DFT results

| Crystal | Symmetry | Case | Method | Remark | Result | experiment |
|---|---|---|---|---|---|---|
| Si: the Si(001) surface with 2 P and 4 H added, structure 8d6102 | - | - | Our DFT code (PBEsol) | - | energy difference ΔE with respect to the starting configuration -0.07 eV | - |
| Rb2Pt2Sn | Immm | (001) surface | PBE | - | E_surf 0.13 J m⁻² | - |
| Ag3I2Cl | Cmcm | - | r2SCAN+rVV10 | - | ρ_calc 6.54 g/cm^3; energy above the lowest-energy combination of other phases 21 meV atom⁻¹; cohesive energy 2.67 eV per atom | - |
| CsAlMo2O8 | P-3m1 | - | r²SCAN | - | ρ_calc 3.66 g/cm^3; energy above the lowest-energy combination of other phases -21 meV atom⁻¹; cohesive energy 5.64 eV per atom | - |
| Rh2FeIn | Fm-3m, cubic | - | r²SCAN | - | largest atomic magnetic moment 3.49 Bohr magnetons; saturation magnetization 0.88 T; abs((N_↑ − N_↓)/(N_↑ + N_↓)) at EF 62 %; energy of the lowest non-ferromagnetic order relative to the ferromagnetic state 111.2 meV per magnetic atom | - |
| Os3B4 | P63/mmc, hexagonal | - | r²SCAN | - | total magnetic moment per atom 0.00 Bohr magnetons per atom | - |
| chalcopyrite zinc germanium arsenide | I-42d, tetragonal | - | HSE06 | - | calculated band-gap energy 1.12 eV | band gap 1.16 eV (thermal gap, extrapolated to 0 K, conductivity) |
| CdI2-type platinum dioxide | - | - | r2SCAN+D4 | - | volume 11.6 A^3/atom | - |
| 4H polytype of SiC containing 10^20.5 Al dopant atoms/cm³ after growth at 2200 °C with anion share 1 | - | - | VASP (PBEsol) | in holes, at the solubility limit | log₁₀ of the upper limit on doping in cm⁻³ 20.70 | - |
| K2PtS2 | Immm | - | r2SCAN+rVV10 | - | calculated band-gap energy 1.49 eV | - |
| ZrCd3 | Pm-3m | (100) surface | PBE | - | E_surf 1.06 J m⁻² | - |
| SiO2: α-quartz with 3 C added, structure 04e3ec | - | - | Our DFT code (PBEsol) | - | energy difference ΔE with respect to the starting configuration -6.20 eV | - |